DFT results

| Compound | Symmetry | Case | Functional | Result |
|---|---|---|---|---|
| hexagonal Zr4N2SbS | P-6m2, no. 187 | - | SevenNet-0 (machine-learned potential) | c44 61.00 GPa; ν (Hill average) 0.332; longitudinal acoustic velocity (polycrystalline average) 5.547 km/s; isotropic aggregate VS 2.781 km/s; θD from elastic constants 365.7 K |
| tetragonal copper thallium aluminum selenide Cu2TlAlSe4 | I-4, no. 82 | - | PBEsol | c44 32.30 GPa; ν (Hill average) 0.338; longitudinal acoustic velocity (polycrystalline average) 3.949 km/s; isotropic aggregate VS 1.953 km/s; θD from elastic constants 229.1 K |
| trigonal yttrium scandium gallium nitride YSc4GaN6 | P-3m1, no. 164 | - | PET-OMAD-S (machine-learned potential) | c44 100.7 GPa; ν (Hill average) 0.253; longitudinal acoustic velocity (polycrystalline average) 8.222 km/s; isotropic aggregate VS 4.728 km/s; θD from elastic constants 695.5 K |
| tetragonal Li-Ba-In-Bi compound LiBaInBi2 | I-4m2, no. 119 | - | PET-OMat-S (machine-learned potential) | c44 3.75 GPa; ν (Hill average) 0.391; longitudinal acoustic velocity (polycrystalline average) 2.451 km/s; isotropic aggregate VS 1.036 km/s; θD from elastic constants 108.4 K |
| rhombohedral magnesium zinc oxide Mg3Zn2O5 | R-3m, no. 166 | - | MACE-MPA-0 (machine-learned potential) | c44 65.17 GPa; ν (Hill average) 0.282; longitudinal acoustic velocity (polycrystalline average) 7.485 km/s; isotropic aggregate VS 4.124 km/s; θD from elastic constants 638.2 K |
| cubic W-Mn-Ru-Al compound WMnRuAl | F-43m, no. 216 | - | PBEsol | c44 133.3 GPa; ν (Hill average) 0.289; longitudinal acoustic velocity (polycrystalline average) 6.253 km/s; isotropic aggregate VS 3.408 km/s; θD from elastic constants 478.8 K |
| cubic Hf-Mo-Pd compound Hf2MoPd | Fm-3m, no. 225 | - | PBEsol | c44 74.41 GPa; Drude ħω_p (rms average over x, y and z) 3.732 eV; orientation-averaged ρλ product 17.88 10⁻¹⁶ Ω m²; ν (Hill average) 0.309; longitudinal acoustic velocity (polycrystalline average) 4.580 km/s; isotropic aggregate VS 2.406 km/s |
| In4P3Sb | I-42m | - | PET-OMat-S (machine-learned potential) | c44 37.63 GPa; ν (Hill average) 0.267; empirically predicted hardness HV 4.244 GPa; longitudinal acoustic velocity (polycrystalline average) 4.262 km/s; isotropic aggregate VS 2.403 km/s; θD from elastic constants 259.8 K |
| tetragonal titanium zirconium carbide Ti4ZrC4 | I4/m, no. 87 | - | GFN1-xTB (tight binding) | c44 111.6 GPa; ν (Hill average) 0.282; longitudinal acoustic velocity (polycrystalline average) 8.166 km/s; isotropic aggregate VS 4.497 km/s; θD from elastic constants 666.9 K |
| tetragonal Pb3CGe2 | I-4m2, no. 119 | - | MACE-MPA-0 (machine-learned potential) | c44 22.32 GPa; ν (Hill average) 0.336; longitudinal acoustic velocity (polycrystalline average) 2.926 km/s; isotropic aggregate VS 1.455 km/s; θD from elastic constants 162.2 K |
| tetragonal CuGa3P2S2 | P-4m2, no. 115 | - | MACE-MPA-0 (machine-learned potential) | c44 42.15 GPa; ν (Hill average) 0.304; longitudinal acoustic velocity (polycrystalline average) 5.339 km/s; isotropic aggregate VS 2.833 km/s; θD from elastic constants 346.7 K |
| tetragonal Sm-Zn-Ga compound Sm2ZnGa | P4/mmm, no. 123 | - | PET-OMat-S (machine-learned potential) | c44 40.62 GPa; ν (Hill average) 0.300; longitudinal acoustic velocity (polycrystalline average) 3.446 km/s; isotropic aggregate VS 1.841 km/s; θD from elastic constants 211.5 K |
| tetragonal Ti-Ag-Al compound TiAgAl5 | P4/mmm, no. 123 | - | EAM (force field) | c44 33.65 GPa; ν (Hill average) 0.362; longitudinal acoustic velocity (polycrystalline average) 5.676 km/s; isotropic aggregate VS 2.638 km/s; θD from elastic constants 334.5 K |
| hexagonal zirconium cadmium carbide Zr2CdC | P63/mmc, no. 194 | - | SevenNet-0 (machine-learned potential) | c44 33.22 GPa; ν (Hill average) 0.351; longitudinal acoustic velocity (polycrystalline average) 4.893 km/s; isotropic aggregate VS 2.342 km/s; θD from elastic constants 296.6 K |
| trigonal barium strontium copper phosphide BaSrCu2P2 | P-3m1, no. 164 | - | HSE06 | c44 40.73 GPa; ν (Hill average) 0.209; longitudinal acoustic velocity (polycrystalline average) 4.929 km/s; isotropic aggregate VS 2.988 km/s; θD from elastic constants 349.9 K |
| rhombohedral Na2SnGeCl6 | R3, no. 146 | - | PET-MAD-S 1.6 (machine-learned potential) | c44 4.63 GPa; ν (Hill average) 0.269; longitudinal acoustic velocity (polycrystalline average) 2.240 km/s; isotropic aggregate VS 1.258 km/s; θD from elastic constants 133.5 K |
| SnInBiSe | P3m1 | - | rev-vdW-DF2 | c44 15.46 GPa; ν (Hill average) 0.286 |
| tetragonal lead hafnium oxide Pb2HfO4 | P42/mbc, no. 135 | - | PBEsol | c44 13.59 GPa |
| tetragonal Ti-V-W compound TiVW | I4mm, no. 107 | - | SevenNet-l3i5 (machine-learned potential) | c44 31.34 GPa; ν (Hill average) 0.389; longitudinal acoustic velocity (polycrystalline average) 4.531 km/s; isotropic aggregate VS 1.932 km/s; θD from elastic constants 261.8 K |
| tetragonal AgIn2AsTe2 | I-4m2, no. 119 | - | PET-MAD-S 1.6 (machine-learned potential) | c44 21.56 GPa; ν (Hill average) 0.344; longitudinal acoustic velocity (polycrystalline average) 3.396 km/s; isotropic aggregate VS 1.654 km/s; θD from elastic constants 174.3 K |
| Cd4BeS5 | I-4m2 | - | SevenNet-l3i5 (machine-learned potential) | c44 22.73 GPa; ν (Hill average) 0.360; longitudinal acoustic velocity (polycrystalline average) 4.380 km/s; isotropic aggregate VS 2.046 km/s; θD from elastic constants 239.4 K |
| trigonal Rb6OTe2 | P-3m1, no. 164 | - | SevenNet-l3i5 (machine-learned potential) | c44 5.84 GPa; ν (Hill average) 0.311; longitudinal acoustic velocity (polycrystalline average) 2.603 km/s; isotropic aggregate VS 1.362 km/s; θD from elastic constants 134.4 K |
| BiInS2 | R3m | - | PET-OMat-S (machine-learned potential) | c44 6.42 GPa; ν (Hill average) 0.308; longitudinal acoustic velocity (polycrystalline average) 2.556 km/s; isotropic aggregate VS 1.347 km/s; θD from elastic constants 148.2 K |
| rhombohedral indium aluminum phosphide In6AlP7 | R3m, no. 160 | - | PET-OMat-S (machine-learned potential) | c44 28.41 GPa; ν (Hill average) 0.274; empirically predicted hardness HV 4.897 GPa; longitudinal acoustic velocity (polycrystalline average) 4.909 km/s; isotropic aggregate VS 2.738 km/s; θD from elastic constants 308.1 K |
| tetragonal Sc-Pd-Cu compound Sc2PdCu | P4/mmm, no. 123 | - | PET-OMAD-S (machine-learned potential) | c44 52.40 GPa; ν (Hill average) 0.320; longitudinal acoustic velocity (polycrystalline average) 4.951 km/s; isotropic aggregate VS 2.549 km/s; θD from elastic constants 330.8 K |
| HfNb2N | P4/nmm | - | PET-MAD-S 1.6 (machine-learned potential) | c44 38.59 GPa; ν (Hill average) 0.342; longitudinal acoustic velocity (polycrystalline average) 4.762 km/s; isotropic aggregate VS 2.335 km/s; θD from elastic constants 316.7 K |
| rhombohedral barium strontium platinum silicide BaSrPtSi | R3m, no. 160 | - | MACE-MPA-0 (machine-learned potential) | c44 4.10 GPa; ν (Hill average) 0.296 |
| tetragonal zirconium niobium gold nitride Zr2NbAuN | P4/mmm, no. 123 | - | MACE-MPA-0 (machine-learned potential) | c44 55.82 GPa; ν (Hill average) 0.326; longitudinal acoustic velocity (polycrystalline average) 5.065 km/s; isotropic aggregate VS 2.575 km/s; θD from elastic constants 335.9 K |
| tetragonal In5P3As2 | I-4m2, no. 119 | - | PET-OMat-S (machine-learned potential) | c44 38.20 GPa; ν (Hill average) 0.271; empirically predicted hardness HV 4.350 GPa; longitudinal acoustic velocity (polycrystalline average) 4.330 km/s; isotropic aggregate VS 2.425 km/s; θD from elastic constants 265.6 K |
| MgZrIrAl | F-43m | - | r2SCAN | c44 102.8 GPa; ν (Hill average) 0.305; longitudinal acoustic velocity (polycrystalline average) 5.366 km/s; isotropic aggregate VS 2.844 km/s; θD from elastic constants 371.4 K |
| hexagonal La2SeSHF | P-6m2, no. 187 | 2/2 SL | SevenNet-l3i5 (machine-learned potential) | c44 34.85 GPa; ν (Hill average) 0.288; longitudinal acoustic velocity (polycrystalline average) 4.686 km/s; isotropic aggregate VS 2.558 km/s; θD from elastic constants 313.8 K |
| cubic Mg-Ni-Cu-Sn compound MgNiCuSn | F-43m, no. 216 | - | HSE03 | c44 73.86 GPa; ν (Hill average) 0.314; longitudinal acoustic velocity (polycrystalline average) 4.727 km/s; isotropic aggregate VS 2.462 km/s; θD from elastic constants 331.6 K |